Simulation summary

formula; space group; functional; result; lab value
tetragonal LaCu2PuO2Te2; P4mm, tetragonal; r2SCAN shifted to the HSE06 gap; "refractive index at 589 nm (across c) 2.95; refractive index at 589 nm (along c) 3.01"; -
MgSnP2O7; P21/c; r2SCAN shifted to the HSE06 gap; "refractive index at 589 nm (along b) 1.78; refractive index at 589 nm (at 4° from c) 1.79; refractive index at 589 nm (nearly perpendicular to the bc plane) 1.83"; -
orthorhombic Al5P3Se3; Pmm2, orthorhombic; r2SCAN shifted to the HSE06 gap; "refractive index at 589 nm (along a) 2.65; refractive index at 589 nm (along b) 2.68; refractive index at 589 nm (along c) 2.68"; -
Cs2AlBS4; Fddd; r2SCAN+rVV10 shifted to the HSE06 gap; "refractive index at 589 nm (along a) 2.05; refractive index at 589 nm (along b) 1.95; refractive index at 589 nm (along c) 1.94"; -
Zr2Pd2InBi; I-42d; r2SCAN shifted to the HSE06 gap; "refractive index at 589 nm (across c) 5.15; refractive index at 589 nm (along c) 5.42"; -
rhombohedral Tl2TiW3O12; R-3m, rhombohedral; r2SCAN shifted to the HSE06 gap; "refractive index at 589 nm (across c) 2.41; refractive index at 589 nm (along c) 2.52"; -
orthorhombic SrBeTh2N4; Cmcm, orthorhombic; r2SCAN shifted to the HSE06 gap; "refractive index at 589 nm (along a) 2.71; refractive index at 589 nm (along b) 2.63; refractive index at 589 nm (along c) 2.59"; -
monoclinic C16H16Br2O4S2; C2/c, monoclinic; r2SCAN+rVV10 shifted to the HSE06 gap; "refractive index at 589 nm (perpendicular to the bc plane) 1.68; refractive index at 589 nm (along b) 1.85; refractive index at 589 nm (along c) 1.91"; -
In2CrF5; P-1; r2SCAN+U shifted to the HSE06 gap; "refractive index at 589 nm (nearly perpendicular to the ab plane) 2.08; refractive index at 589 nm (at 39° from a) 2.18; refractive index at 589 nm (at 30° from b) 2.43"; -
triclinic C10H14Cu2N4O8; P-1, triclinic; r2SCAN+rVV10 shifted to the HSE06 gap; "refractive index at 589 nm (at 25° from a) 1.55; refractive index at 589 nm (at 35° from b) 1.83; refractive index at 589 nm (at 46° from c) 1.85"; -
tetragonal KIn4Br5; I4/m, tetragonal; r2SCAN+rVV10 shifted to the HSE06 gap; "refractive index at 589 nm (across c) 2.54; refractive index at 589 nm (along c) 2.68"; -
tetragonal YPS4; I41/acd, tetragonal; r2SCAN shifted to the HSE06 gap; "refractive index at 589 nm (across c) 2.45; refractive index at 589 nm (along c) 2.50"; -
Li8PoO6; R-3; r2SCAN shifted to the HSE06 gap with spin–orbit coupling; "refractive index at 589 nm (across c) 2.00; refractive index at 589 nm (along c) 2.05"; -
orthorhombic NaCuMg2F8; Cmmm, orthorhombic; r2SCAN shifted to the HSE06 gap; "refractive index at 589 nm (along a) 1.56; refractive index at 589 nm (along b) 1.57; refractive index at 589 nm (along c) 1.56"; -
rhombohedral Bi3CmO6; R3, rhombohedral; r2SCAN shifted to the HSE06 gap; "refractive index at 589 nm (across c) 2.50; refractive index at 589 nm (along c) 2.46"; -
tetragonal K4AcPu3O12; I4/mmm, tetragonal; r2SCAN shifted to the HSE06 gap; "refractive index at 589 nm (across c) 2.23; refractive index at 589 nm (along c) 2.24"; -
langasite-type Sr3Ga3NbSi2O14; -; r2SCAN shifted to the HSE06 gap; "refractive index at 589 nm (across c) 1.80; refractive index at 589 nm (along c) 1.85"; -
trigonal InGaUCl6; P-31c, trigonal; r2SCAN+U shifted to the HSE06 gap; "refractive index at 589 nm (across c) 1.93; refractive index at 589 nm (along c) 1.87"; -
monoclinic C8H8Br2O2; P21/c, monoclinic; r2SCAN+rVV10 shifted to the HSE06 gap; "refractive index at 589 nm (along b) 1.77; refractive index at 589 nm (at 7° from a) 1.80; refractive index at 589 nm (nearly perpendicular to the ab plane) 1.93"; -
monoclinic Rb2CeAcS4; P2/m, monoclinic; r2SCAN+rVV10 shifted to the HSE06 gap; "refractive index at 589 nm (perpendicular to the ab plane) 1.94; refractive index at 589 nm (along b) 2.03; refractive index at 589 nm (along a) 2.03"; -
monoclinic SrZnTi2O6; C2/c, monoclinic; r2SCAN shifted to the HSE06 gap; "refractive index at 589 nm (at 25° from c) 1.90; refractive index at 589 nm (along b) 1.96; refractive index at 589 nm (at 50° from a) 1.97"; -
monoclinic Tl2ReI2Br4; C2/m, monoclinic; r2SCAN+rVV10 shifted to the HSE06 gap; "refractive index at 589 nm (at 11° from a) 2.57; refractive index at 589 nm (at 56° from c) 2.59; refractive index at 589 nm (along b) 2.60"; -
monoclinic C18H10Br2N2O2S; C2/c, monoclinic; r2SCAN+rVV10 shifted to the HSE06 gap; "refractive index at 589 nm (along b) 1.86; refractive index at 589 nm (at 21° from c) 1.86; refractive index at 589 nm (at 55° from a) 2.41"; -
orthorhombic CaTbCuSe2S; Cmcm, orthorhombic; r2SCAN shifted to the HSE06 gap; "refractive index at 589 nm (along a) 2.87; refractive index at 589 nm (along b) 2.82; refractive index at 589 nm (along c) 2.81"; -
monoclinic Cs3TlIn2Br6; C2/m, monoclinic; r2SCAN+rVV10 shifted to the HSE06 gap; "refractive index at 589 nm (perpendicular to the ab plane) 1.96; refractive index at 589 nm (along a) 1.98; refractive index at 589 nm (along b) 1.98"; -
rhombohedral EuCd2I6; R-3m, rhombohedral; r2SCAN+rVV10 shifted to the HSE06 gap; "refractive index at 589 nm (across c) 2.20; refractive index at 589 nm (along c) 2.09"; -
trigonal Bi4CdSe7; P-3m1, trigonal; r2SCAN+rVV10 shifted to the HSE06 gap; "refractive index at 589 nm (across c) 5.42; refractive index at 589 nm (along c) 4.95"; -
monoclinic Hg3VS2F6; C2/m, monoclinic; r2SCAN+U+rVV10 shifted to the HSE06 gap; "refractive index at 589 nm (at 20° from c) 1.91; refractive index at 589 nm (along b) 2.07; refractive index at 589 nm (at 40° from a) 2.11"; -
orthorhombic SbF3; P212121, orthorhombic; r2SCAN shifted to the HSE06 gap; "refractive index at 589 nm (along a) 1.65; refractive index at 589 nm (along b) 1.71; refractive index at 589 nm (along c) 1.71"; SbF3 (Ama2): refractive index 1.667 (at 589 nm, greatest principal value)
monoclinic Cs2Mg2Po3; C2/m, monoclinic; r2SCAN shifted to the HSE06 gap with spin–orbit coupling; "refractive index at 589 nm (along b) 2.60; refractive index at 589 nm (at 22° from c) 2.62; refractive index at 589 nm (at 12° from a) 2.73"; -
orthorhombic Rb2SnAs2; Ibam, orthorhombic; r2SCAN+rVV10 shifted to the HSE06 gap; "refractive index at 589 nm (along a) 2.96; refractive index at 589 nm (along b) 3.05; refractive index at 589 nm (along c) 3.28"; -
monoclinic C12H14Br2N2Zn; C2/c, monoclinic; r2SCAN+rVV10 shifted to the HSE06 gap; "refractive index at 589 nm (at 27° from c) 1.75; refractive index at 589 nm (along b) 1.77; refractive index at 589 nm (at 48° from a) 1.92"; -